PbSnMg4O8 (F-43m) by PBE -> atomic volume 12.0 Å³ per atom
Sn3Ge2SiN8 (Pm) by revPBE+D3(BJ) (remark: doubtful: it includes the strain energy of another functional's geometry) -> enthalpy of formation 0.01 eV/atom
WMoSSe3 (P3m1), neutral W vacancy, under -2% of biaxial strain in the (0001) plane, 24-atom cell by PBEsol0 (remark: doubtful: the moment doesn't fit the electron count, so bands are partly filled on this k-mesh) -> total spin moment per cell 1.5 μ_B, maximum local spin moment 0.144 μ_B
2H-GaS, 2D slab, 1 layer by LDA -> directionally averaged hole effective mass (harmonic mean) 2.364 m_e
ScInN2 (P4/mmm), (110) surface, 9.1 Å film by LDA -> IP 4.07 eV
Si3GeSn2 (I-4m2), (100) surface, 8.3 Å film, hydrogen-capped by GLLB-SC -> theoretical bandgap energy 1.43 eV
(11-20)-oriented CuPt-ordered Ga0.5In0.5As surface, 6.2 Å film by r²SCAN -> average nearest-neighbor distance ⟨d_NN⟩ 2.491 Å, slab thickness d between the centres of the outermost atoms 4.812 Å, minimum interatomic distance 2.426 Å
(11-20)-oriented In2NSb surface (R3m), 3.9 Å film by PBEsol -> average nearest-neighbor distance ⟨d_NN⟩ 2.254 Å, slab thickness d between the centres of the outermost atoms 3.294 Å, minimum interatomic distance 2.071 Å
Ge5C (P3m1), neutral He interstitial, 24-atom cell by r²SCAN -> electronic DOS in a window of about ±0.4 eV centered on the Fermi energy 0.086 states/eV per atom
CaCoAuAl9 (P-6m2), Ga substituting for Al (10-fold site), 1 in 18 by PET-MAD-S 1.6 (machine-learned potential) -> substitution energy 0.15 eV
CoNiB (Ima2) by vdW-DF2 -> electronic DOS in a window of about ±0.2 eV centered on the Fermi energy 1.031 states/eV per atom, spin polarisation near the Fermi level -36.13 %, maximum local spin moment 0.378 μ_B
(110)-oriented ordered MgS0.5Se0.5 surface (P4/mmm), 10.6 Å film by r²SCAN -> surface energy σ 0.40 J m⁻²